{"compound": "the gas-phase reaction Te(NHtBu)2 → Te(NH2)(NHtBu) + Me2C=CH2", "method": "r2SCAN-D4//PBE0-D3(BJ)", "remark": "not checked against measurements", "ΔrH(298 K) [kJ/mol]": 68.9}
{"compound": "gas-phase reaction Si(CH3)2(N(CH3)2)2 + Si(NH2)4 → Si(CH3)2(NH2)(N(CH3)2) + Si(NH2)3(N(CH3)2)", "system": "second reactant: a molecular model of an amino group; surface modeled: silicon nitride", "method": "r2SCAN-D4//ωB97X-D3(BJ)", "remark": "not checked against measurements", "reaction enthalpy ΔHr (298 K) [kJ/mol]": 5.8}
{"compound": "gas-phase reaction CdH2 → Cd + H2", "method": "ωB97M(2)//PBE0-D3(BJ)", "remark": "not checked against measurements", "ΔrH(298 K) [kJ/mol]": -53.6}
{"compound": "gas-phase reaction Co(iPr-dad)2 → Co(CH3CH(CH3)NCHCHNCHCH3)(iPr-dad) + CH3", "system": "iPr-dad: 1,4-diisopropyl-1,4-diazabutadiene", "method": "PBE0-D3(BJ)", "remark": "not checked against measurements", "heat of reaction, ΔH, at 298 K [kJ/mol]": 215.1, "entropy change on reaction at a temperature of 298 K and a pressure of 1 bar [J/(mol K)]": 188}
{"compound": "gas-phase reaction Al(CH3CH(CH2)CH3)2Cp → Al(CH3CH(CH2)CH3)(CH3CHCH2)Cp + CH3", "method": "r2SCAN+rVV10//PBE0-D3(BJ)", "remark": "not checked against measurements", "heat of reaction, ΔH, at 298 K [kJ/mol]": 294.0}
{"compound": "gas-phase reaction Se(NEtMe)2 → Se(NHMe)(NEtMe) + C2H4", "method": "CCSD(T)//PBE0-D3(BJ)", "remark": "not checked against measurements", "ΔrH(298 K) [kJ/mol]": 79.6}
{"compound": "gas-phase reaction Ru(tmm)(CO)2 + Si(OOH)(OSiH3)3 → RuH(OOSi(OSiH3)3)(tmm)(CO)2", "system": "second reactant: a molecular model of a hydroperoxide; surface modeled: silica; tmm: trimethylenemethane", "method": "ωB97M-V//ωB97X-D3(BJ)", "remark": "not checked against measurements; the pair has a much lower bound form, so the molecule may stay on the site instead; a species has a lower, rearranged form", "reaction enthalpy ΔHr (298 K) [kJ/mol]": 13.7, "ΔGr at 1 bar and 100 °C [kJ/mol]": 96.6, "ΔGr at 1 bar and 200 °C [kJ/mol]": 119.3, "ΔGr at 1 bar and 300 °C [kJ/mol]": 141.7, "ΔGr at 1 bar and 400 °C [kJ/mol]": 163.9}
{"compound": "gas-phase reaction Si(CH3)3(OH) → C2H6 + Si(CH3)(OH)", "method": "RPBE//PBE0-D3(BJ)", "remark": "not checked against measurements", "heat of reaction, ΔH, at 298 K [kJ/mol]": 194.0}
{"compound": "gas-phase reaction Mo(MeCp)(CO)(NO) + HOSiH2OSiH2OH → MoH(OSiH2OSiH2OH)(MeCp)(CO)(NO)", "system": "second reactant: a molecular model of a pair of neighbouring silanols; surface modeled: silica", "method": "PW6B95-D3(BJ)//ωB97X-D3(BJ)", "remark": "not checked against measurements", "reaction enthalpy ΔHr (298 K) [kJ/mol]": -127.2}
{"compound": "gas-phase reaction SnCp2 + H2O → SnCp(OH) + CpH", "method": "r2SCAN-D4//PBE0-D3(BJ)", "remark": "not checked against measurements", "ΔrH(298 K) [kJ/mol]": 20.6}
{"compound": "the gas-phase reaction Co(acac)2 + H2 → CoH(acac) + Hacac", "system": "acac: acetylacetonato", "method": "PBE0-D3(BJ)", "remark": "not checked against measurements", "ΔrH(298 K) [kJ/mol]": 171.3, "reaction entropy at a temperature of 298 K and a pressure of 1 bar [J/(mol K)]": 90}
{"compound": "gas-phase reaction InEt3 + H2O → InEt2(OH) + C2H6", "method": "ωB97M-V//PBE0-D3(BJ)", "remark": "not checked against measurements", "ΔrH(298 K) [kJ/mol]": -77.9, "Gibbs free energy of reaction at 298 K and 1 bar [kJ/mol]": -78, "Gibbs free energy of reaction at 500 K and 1 bar [kJ/mol]": -80, "Gibbs free energy of reaction at 700 K and 1 bar [kJ/mol]": -82}
{"compound": "gas-phase reaction InCl2(NHtBu) → InCl2(NH2) + Me2C=CH2", "method": "ωB97M(2)//PBE0-D3(BJ)", "remark": "not checked against measurements", "ΔrH(298 K) [kJ/mol]": 70.0}
{"compound": "the gas-phase reaction Al(CH3CH(CH3)O)(N(CH3)2)2 → Al(CH3CH(CH2)O)(N(CH3)2) + HN(CH3)2", "method": "ωB97M-V//PBE0-D3(BJ)", "remark": "not checked against measurements", "heat of reaction, ΔH, at 298 K [kJ/mol]": 171.5}
{"compound": "the gas-phase reaction MoOI2 → MoOI + I", "method": "r2SCAN+rVV10//PBE0-D3(BJ)", "remark": "not checked against measurements", "heat of reaction, ΔH, at 298 K [kJ/mol]": 306.7}
{"compound": "gas-phase reaction SeH(OiPr) → SeH2 + Me2CO", "method": "ωB97M(2)//PBE0-D3(BJ)", "remark": "not checked against measurements", "ΔrH(298 K) [kJ/mol]": -53.1}
{"compound": "gas-phase reaction Al(N(CH3)2)I2 → Al(N(CH3)2)I + I", "method": "CCSD(T)//PBE0-D3(BJ)", "remark": "not checked against measurements", "heat of reaction, ΔH, at 298 K [kJ/mol]": 342.7}
{"compound": "gas-phase reaction MoO2Br2 + HOSiH2OSiH2OH → MoO2(OSiH2OSiH2OH)Br + HBr", "system": "second reactant: a molecular model of a pair of neighbouring silanols; surface modeled: silica", "method": "r2SCAN-D4//ωB97X-D3(BJ)", "remark": "not checked against measurements; the new group bends back onto the metal, which a surface may not allow", "reaction enthalpy ΔHr (298 K) [kJ/mol]": -7.8}
{"compound": "the gas-phase reaction VO(OiPr)3 + HF → VOF(OiPr)2 + iPrOH", "method": "ωB97M(2)//PBE0-D3(BJ)", "remark": "not checked against measurements", "ΔrH(298 K) [kJ/mol]": -16.3}
{"compound": "the gas-phase reaction Mo(iPr-amd)3 + H2 → MoH(iPr-amd)2 + HiPr-amd", "system": "iPr-amd: N,N'-diisopropylacetamidinato", "method": "PBE0-D3(BJ)", "remark": "not checked against measurements", "ΔrH(298 K) [kJ/mol]": 154.0, "reaction entropy at a temperature of 298 K and a pressure of 1 bar [J/(mol K)]": 133}
{"compound": "gas-phase reaction RuF4 → RuF3 + F", "method": "r2SCAN+rVV10//PBE0-D3(BJ)", "remark": "not checked against measurements", "heat of reaction, ΔH, at 298 K [kJ/mol]": 392.6}
{"compound": "gas-phase reaction Ta(OtBu)5 → Ta(OH)(OtBu)4 + Me2C=CH2", "method": "ωB97M(2)//PBE0-D3(BJ)", "remark": "not checked against measurements", "ΔrH(298 K) [kJ/mol]": 67.0}
{"compound": "gas-phase reaction MgEt2 + H2O → MgEt(OH) + C2H6", "method": "ωB97M-V//PBE0-D3(BJ)", "remark": "not checked against measurements", "ΔrH(298 K) [kJ/mol]": -153.6, "Gibbs free energy of reaction at 298 K and 1 bar [kJ/mol]": -157, "Gibbs free energy of reaction at 500 K and 1 bar [kJ/mol]": -159, "Gibbs free energy of reaction at 700 K and 1 bar [kJ/mol]": -160}
{"compound": "the gas-phase reaction SiH3OCH3 → SiH3O + CH3", "method": "RPBE//PBE0-D3(BJ)", "remark": "not checked against measurements", "heat of reaction, ΔH, at 298 K [kJ/mol]": 343.2}